With r²SCAN, we obtain for the (110) Fe4ZrY surface (F-43m) a surface energy of 1.98 J/m².

With r²SCAN, we obtain for Ni2SbTe (P-6m2) a density of 8.59 g/cm³, an energy above competing phases of 42 meV/atom, a cohesive energy of 3.71 eV/atom and a states at Fermi level of 0.59 per eV per atom.

With r²SCAN, we obtain for the (211) Zr2Ge surface (I4/mcm) a work function of 4.03 eV.

Calculations on InSb2Te4 (R-3m) (wavelength: 633, thickness: 10) with r2SCAN+rVV10, for the best-conducting or the mean polarisation yield a photon energy at which transitions between bands give an ε2 of 1 for the best-conducting or the mean polarisation of 0.33 eV.